DFT results

Zr2Ta3C4O (R-3m, rhombohedral) / linear response in r2SCAN / electron-phonon mass enhancement parameter λ: 1.02
ZrNbAl6 (Fm-3m), spin-orbit: if heavy / linear response in r2SCAN / electron-phonon mass enhancement parameter λ: 0.57
ZrNb2C3 (I4/mmm, tetragonal), spin-orbit: if heavy / linear response in r2SCAN / electron-phonon mass enhancement parameter λ: 0.98
La4S2Br3 (P-3m1, trigonal) / linear response in r2SCAN / electron-phonon mass enhancement parameter λ: 0.55